PBE0-D3(BJ)//ωB97X-D3(BJ) run on gaseous MoMeF4⁺, singlet, cation of: tetrafluoro(methyl)molybdenum (remark: a ground state's spin is unsure) finished: singlet-to-triplet electronic energy change = 0.25 eV
PBE0-D3(BJ)//ωB97X-D3(BJ) run on gaseous Ir(CNMe)⁻, singlet, anion of: (methyl isocyanide)iridium finished: singlet-to-triplet electronic energy change = 0.62 eV
B2GP-PLYP-D3(BJ)//ωB97X-D3(BJ) run on gaseous Rh(NH2)2⁺, singlet, cation of: diamidorhodium (remark: a ground state's spin is unsure) finished: singlet-to-triplet electronic energy change = -0.15 eV, electronic energy of the S = 2 state with respect to the S = 0 state = 0.30 eV
PBE0-D3(BJ)//ωB97X-D3(BJ) run on gaseous Hf(NH2)⁺, singlet, cation of: amidohafnium finished: singlet-to-triplet electronic energy change = 0.27 eV
r²SCAN-D4//ωB97X-D3(BJ) run on gaseous Zr(OiPr)2, name: diisopropoxozirconium (remark: a ground state's spin is unsure) finished: singlet-to-triplet electronic energy change = -0.02 eV
PBE0-D3(BJ)//ωB97X-D3(BJ) run on gaseous RuOCl⁺, singlet, cation of: chlorooxoruthenium finished: singlet-to-triplet electronic energy change = 0.36 eV, electronic energy of the S = 2 state with respect to the S = 0 state = 0.31 eV
r²SCAN-D4//ωB97X-D3(BJ) run on gaseous HfCl2(NH3), name: amminedichlorohafnium finished: singlet-to-triplet electronic energy change = 0.13 eV
B2GP-PLYP-D3(BJ)//ωB97X-D3(BJ) run on gaseous Pd(O2CH)⁻, singlet, rearranged, anion of: (formato)palladium finished: singlet-to-triplet electronic energy change = 0.67 eV
r²SCAN-D4//ωB97X-D3(BJ) run on gaseous IrCl(OH)⁺, singlet, cation of: chloro(hydroxo)iridium (remark: a ground state's spin is unsure) finished: singlet-to-triplet electronic energy change = 0.13 eV, electronic energy of the S = 2 state with respect to the S = 0 state = 0.08 eV
r²SCAN-D4//ωB97X-D3(BJ) run on gaseous Mo(C4H6)(CO), name: (butadiene)(carbonyl)molybdenum finished: singlet-to-triplet electronic energy change = 0.23 eV
PBE0-D3(BJ)//ωB97X-D3(BJ) run on gaseous Ru(Me-amd)(CO)2⁺, singlet, cation of: dicarbonyl(N,N'-dimethylacetamidinato)ruthenium (remark: a ground state's spin is unsure) finished: singlet-to-triplet electronic energy change = -0.02 eV
B2GP-PLYP-D3(BJ)//ωB97X-D3(BJ) run on gaseous CClI, name: chloroiodomethylene finished: singlet-to-triplet electronic energy change = 0.49 eV
B2GP-PLYP-D3(BJ)//ωB97X-D3(BJ) run on gaseous La(SH)2⁻, singlet, anion of: bis(sulfanyl)lanthanum (remark: a ground state's spin is unsure) finished: singlet-to-triplet electronic energy change = 0.40 eV
r²SCAN-D4//ωB97X-D3(BJ) run on gaseous Ta(NtBu)⁺, singlet, cation of: (tert-butylimido)tantalum (remark: a ground state's spin is unsure) finished: singlet-to-triplet electronic energy change = -0.06 eV
r²SCAN-D4//ωB97X-D3(BJ) run on gaseous NHF⁺, singlet, cation of: fluorohydridonitrogen (remark: a ground state's spin is unsure) finished: singlet-to-triplet electronic energy change = -0.02 eV
B2GP-PLYP-D3(BJ)//ωB97X-D3(BJ) run on gaseous PtCp(OH), name: (cyclopentadienyl)(hydroxo)platinum finished: singlet-to-triplet electronic energy change = 0.62 eV
r²SCAN-D4//ωB97X-D3(BJ) run on gaseous RuOCl3⁻, singlet, anion of: trichlorooxoruthenium finished: singlet-to-triplet electronic energy change = 0.35 eV
PBE0-D3(BJ)//ωB97X-D3(BJ) run on gaseous In(NMe2)2⁺, singlet, cation of: bis(dimethylamido)indium (remark: a ground state's spin is unsure) finished: singlet-to-triplet electronic energy change = 0.04 eV
ωB97M-V//ωB97X-D3(BJ) run on gaseous YMe2⁻, singlet, anion of: dimethylyttrium finished: singlet-to-triplet electronic energy change = 0.76 eV
B2GP-PLYP-D3(BJ)//ωB97X-D3(BJ) run on gaseous HfMeF, name: fluoro(methyl)hafnium (remark: the spin-orbit correction may lower a closed shell slightly too much) finished: singlet-to-triplet electronic energy change = 0.52 eV
ωB97M-V//ωB97X-D3(BJ) run on gaseous IrO2Br2⁺, singlet, cation of: dibromodioxoiridium finished: singlet-to-triplet electronic energy change = 0.45 eV
r²SCAN-D4//ωB97X-D3(BJ) run on gaseous HfH2F⁻, singlet, anion of: fluorodihydridohafnium finished: singlet-to-triplet electronic energy change = 0.18 eV
ωB97M-V//ωB97X-D3(BJ) run on gaseous Cu(NMe2)2⁺, singlet, cation of: bis(dimethylamido)copper (remark: a ground state's spin is unsure; spin-contaminated) finished: singlet-to-triplet electronic energy change = 0.05 eV
B2GP-PLYP-D3(BJ)//ωB97X-D3(BJ) run on gaseous PFCl⁻, singlet, anion of: chlorofluorophosphorus finished: singlet-to-triplet electronic energy change = 0.31 eV